Simulation summary

We ran optB88-vdW//rev-vdW-DF2 on the reaction MoBr* → Mo* + Br* on Si-terminated Mo3Si(110) precovered with 14.8 Si per nm² (1.35 nm² cell) (remark: the same calculation in rev-vdW-DF2 missed its lab check on clean surfaces' barriers; the layer has a lower arrangement that the search missed; the surface itself rearranges; the layer rearranges into a higher form than its reference, and a lower one may exist) and found that its ΔETS relative to the clean surface (gas-phase reference for both) is -0.43 eV. When the reaction AlH(CH3)2* → AlH(CH3)* + CH3* on Al-terminated θ-CuAl2(001) precovered with 1.1 iPr-amd per nm² (1.83 nm² cell, iPr-amd: N,N'-diisopropylacetamidinate) is calculated with RPBE//rev-vdW-DF2 (remark: the clean surface's cell may differ in width), the ΔETS relative to the clean surface (gas-phase reference for both) is 0.36 eV. When the surface reaction SiH3CH3* → SiH2CH3* + H* on NiSi (111), Ni/Si-terminated, carrying 1.9 Cp per nm² beforehand (1.54 nm² cell) is calculated with rev-vdW-DF2 (remark: this method missed its lab check on clean surfaces' barriers; the clean surface's cell may differ in width), the ΔETS relative to the clean surface (gas-phase reference for both) is 0.06 eV. When decomposition of SiH2I2* to SiH2I* + I* on Ru/Si-terminated RuSi(110) in the CsCl structure type, preloaded with 14.4 Si/nm² (0.97 nm² cell) is calculated with optB88-vdW//rev-vdW-DF2 (remark: the same calculation in rev-vdW-DF2 missed its lab check on clean surfaces' barriers; it binds differently on the clean surface; the clean surface's value is doubtful), the ΔETS relative to the clean surface (gas-phase reference for both) is 1.58 eV. We ran rev-vdW-DF2 on O2* splitting into 2 O* on Ru(10-15) precovered with 2.4 Me-amd per nm² (1.69 nm² cell, Me-amd: N,N'-dimethylacetamidinate) (remark: this method missed its lab check on clean surfaces' barriers; the clean surface's cell may differ in width) and found that its ΔETS relative to the clean surface (gas-phase reference for both) is 0.37 eV. When dissociation of adsorbed Ir(acac)(CO)2 into adsorbed Ir(acac)(CO) and CO on Ir(211) holding 2.2 B adatoms per nm² (1.82 nm² cell, acac: acetylacetonate) is calculated with rev-vdW-DF2 (remark: this method missed its lab check on clean surfaces' barriers; it binds differently on the clean surface), the ΔETS relative to the clean surface (gas-phase reference for both) is 1.02 eV. We ran RPBE//rev-vdW-DF2 on the reaction RuCp2* → Ru(Cp)* + (Cp)* on Al-terminated RuAl(100) precovered with 3.1 CH3CH(CH2)CH3 per nm² (1.61 nm² cell) (remark: DFT didn't follow the whole path; the clean surface's value is doubtful) and found that its ΔETS relative to the clean surface (gas-phase reference for both) is 2.15 eV. When CH3CH(CH3)OH* dissociation to CH3CH(CH2)OH* + H* on C6H6/Mo(110) with 1.7 C6H6 species/nm² (1.75 nm² cell) is calculated with optB88-vdW//rev-vdW-DF2 (remark: the same calculation in rev-vdW-DF2 missed its lab check on clean surfaces' barriers; the clean surface's cell may differ in width), the ΔETS relative to the clean surface (gas-phase reference for both) is 0.40 eV. We ran RPBE//rev-vdW-DF2 on the surface reaction SiHCl3* → SiCl3* + H* on CoSi (100), Co/Si-terminated, carrying 1.9 Cp per nm² beforehand (1.56 nm² cell) (remark: it binds differently on the clean surface; the clean surface's cell may differ in width; the clean surface's value is doubtful) and found that its ΔETS relative to the clean surface (gas-phase reference for both) is 1.04 eV. We ran r2SCAN+rVV10//rev-vdW-DF2 on the reaction Ti(C6H6)2* → Ti(C6H6)* + C6H6* on Si-terminated C54-TiSi2(111) precovered with 8.8 Cl per nm² (1.82 nm² cell) (remark: the same calculation in rev-vdW-DF2 missed its lab check on clean surfaces' barriers; the layer has a lower arrangement that the search missed; the barrier may be far too high, as the path may not begin at the reactant's lowest pose; the surface itself rearranges; the layer rearranges into a higher form than its reference, and a lower one may exist; may include a further rebuilding of the surface; DFT didn't follow the whole path; it binds differently on the clean surface; the clean surface's value is doubtful) and found that its ΔETS relative to the clean surface (gas-phase reference for both) is -0.65 eV. When the reaction Si2Cl6* → 2 SiCl3* on Si-terminated IrSi(011) (axes b < a < c) precovered with 19.1 Ir per nm² (1.57 nm² cell) is calculated with r2SCAN+rVV10//rev-vdW-DF2 (remark: the same calculation in rev-vdW-DF2 missed its lab check on clean surfaces' barriers; DFT didn't follow the whole path; the saddle is mainly another motion than the bond's breaking; it binds differently on the clean surface; the clean surface's value is doubtful), the ΔETS relative to the clean surface (gas-phase reference for both) is -0.60 eV. We ran rev-vdW-DF2 on the reaction SiH3Cl* → SiH3* + Cl* on Si-terminated tetragonal MoSi2(112) precovered with 9.7 CO per nm² (1.24 nm² cell) (remark: this method missed its lab check on clean surfaces' barriers; the layer has a lower arrangement that the search missed; the surface itself rearranges; counts from the reactant's rearranged layer; the top may be too high, as its layer is in a higher form than the reactant's; may include a further rebuilding of the surface; only an estimate, as no saddle converged; it binds differently on the clean surface) and found that its ΔETS relative to the clean surface (gas-phase reference for both) is 1.61 eV. When the reaction Rh(MeCp)(chd)* + H* → Rh(chd)* + MeCpH* on Rh(211) precovered with 11.2 H per nm² (1.78 nm² cell, MeCpH: 1-methylcyclopentadiene, chd: 1,3-cyclohexadiene) is calculated with RPBE//rev-vdW-DF2 (remark: the clean surface's value is doubtful; the barrier may be too low, as DFT didn't follow the whole path; only an estimate, as no saddle converged; the clean surface's cell may differ in width), the ΔETS relative to the clean surface (gas-phase reference for both) is 1.08 eV. When AlH(CH3)2* decomposition to Al(CH3)2* + H* over Al/Sc-terminated Al3Sc(111) with 10.3 atoms/nm² of predeposited scandium (1.16 nm² cell) is calculated with optB88-vdW//rev-vdW-DF2 (remark: the same calculation in rev-vdW-DF2 missed its lab check on clean surfaces' barriers; the clean surface was searched harder than the layer; the clean surface's value is doubtful), the ΔETS relative to the clean surface (gas-phase reference for both) is -0.95 eV. We ran RPBE//rev-vdW-DF2 on AlH(CH3)2* → AlH(CH3)* + CH3* over IrAl(110) terminated by Al and Ir, F precoverage 9.8 nm⁻² (1.02 nm² cell) (remark: the layer has a lower arrangement that the search missed; the saddle has no imaginary mode on a rigid slab; the surface itself rearranges; the layer rearranges into a higher form than its reference, and a lower one may exist; the search may have missed a lower arrangement of the layer; may include a further rebuilding of the surface; the clean surface was searched harder than the layer; the clean surface's value is doubtful) and found that its ΔETS relative to the clean surface (gas-phase reference for both) is -1.09 eV. We ran optB88-vdW//rev-vdW-DF2 on the reaction Co(acac)3* → Co(CH3C(O)CHC(CH2)O)(acac)2* + H* on Si-terminated CoSi2(111) precovered with 4.0 CH3 per nm² (1.49 nm² cell, acac: acetylacetonate) (remark: the same calculation in rev-vdW-DF2 missed its lab check on clean surfaces' barriers; it binds differently on the clean surface) and found that its ΔETS relative to the clean surface (gas-phase reference for both) is 0.41 eV.